Formula  Symmetry  System  Theory  Remark  Result  measured
Nb2NiAl3  R-3m  -  r2SCAN  -  volume 14.8 Å^3/atom  -
CuLaS2  P3m1, #156  P = 1 GPa  r2SCAN+D3(BJ)  -  static dielectric constant ε0 14.3  -
CaMgSe2  C2/m  -  r2SCAN  -  average distance d_avg from Mg to the 4 nearest atoms 2.689 Å; average distance d_avg from Ca to the 4 nearest atoms 2.867 Å  -
ordered In0.5Ga0.5P0.5Sb0.5  Pmn2_1, #31  -  AM05  -  electronic density of states near the Fermi level (within about 0.2 eV) 0.022 states/eV per atom  -
Cr3Si-type Nb3Sb  -  -  r2SCAN  -  lattice parameter a 5.278 Å; theoretical density 9.046 g cm⁻³; average nearest-neighbor distance 2.717 Å; average distance d_avg from Sb to the 12 nearest atoms 2.950 Å  a = 5.263 Å (β-W), density = 8.83 g/cm³ (β-W)
Ag2RhCoTe8  C2/m, #12  -  PBEsol+DMFT  -  largest local d moment surviving at long times in the paramagnet 0.103 μ_B; largest equal-time local magnetic moment of any d shell 1.345 μ_B; effective mass enhancement 1.075  -
Ir10WTa  C2/m, #12  -  PBEsol  -  volume 14.4 Å^3/atom  -
ordered Mg2Sn0.5Ge0.5O4  F-43m, #216  -  LDA  doubtful: it includes the strain energy of another functional's geometry  formation energy -2.67 eV atom⁻¹  -
LaSbO4  I41/a  -  SG4  -  theoretical lowest direct bandgap 2.659 eV  -
CsLi2AsBr6  R-3  -  r2SCAN0  -  theoretical bandgap 4.79 eV  -
Ga3CuAs2Se2  P-4m2, #115  -  PET-MAD-S 1.6 (machine-learned potential)  -  volume 22.4 Å^3/atom  -
Rh3Y2Si  R-3m, #166  -  optB88-vdW  -  electronic density of states near the Fermi level (within about 0.2 eV) 0.525 states/eV per atom  -
Fe4Y3LaC4  I4mm, #107  -  LDA  -  volume 14.6 Å^3/atom  -
Ag3K3Sb2  R-3m, #166  -  PBEsol  -  elastic stiffness coefficient c33 41.18 GPa; elastic stiffness coefficient c44 11.95 GPa; Poisson's ratio (Hill) 0.286; polycrystalline P-wave velocity 2.792 km s⁻¹; transverse elastic wave velocity in the polycrystal 1.528 km s⁻¹; Debye temperature from elastic constants 163.5 K  -
IrN2  P21/c  -0.75% uniaxial strain along [100]  LDA  -  theoretical lowest direct bandgap 0.996 eV  -
Ca4SnTe5  I4/mmm  -  r2SCAN  -  electron effective mass 0.15 m₀  -
K3F2Br  Immm, #71  -  SevenNet-0 (machine-learned potential)  -  min. optical phonon freq. at Γ (imag. as negative) 49.98 cm^-1  -
GePb2Te3  P-3m1  at 6 GPa  HSE06  -  theoretical bandgap 0.64 eV  -
Ba2CuAg  R3m  -  PET-OMat-S (machine-learned potential)  -  formation energy -0.15 eV atom⁻¹  -
V2MgI6  C2/m, #12  -  rVV10  -  K0 22 GPa  -
VCsBr6  C2/m, #12  -  DD-r2SCANH  -  theoretical bandgap 1.46 eV  -
RuTa2  P4/mmm, #123  -  optB86b-vdW  -  theoretical bandgap 0.00 eV  -
Ba3BeN2O  P4/mmm  -  SCAN  -  theoretical lowest direct bandgap 0.788 eV  -
HfMo3C4  Cmmm  -  r2SCAN+D3(BJ)  -  volume 10.7 Å^3/atom  -